DFT results

[HSE06] Sn_W-V_Se defect pair in a free-standing 2H-WSe₂ monolayer (remark: not checked against measurements): complex binding energy (energy cost of separating the pair) for neutral pair from neutral constituents = 1.24 eV
[HSE06] H-adatom-decorated Hf_W in isolated 1L 2H-WS₂ (remark: the same atoms are lower as another defect; not checked against measurements): complex binding energy (energy cost of separating the pair) for neutral pair from neutral constituents = 1.68 eV
[rev-vdW-DF2] F on S's site beside a vacancy of S across the layer in free-standing monolayer 2H-MoS2 (remark: not checked against measurements): complex binding energy (energy cost of separating the pair) for neutral pair from neutral constituents = 0.30 eV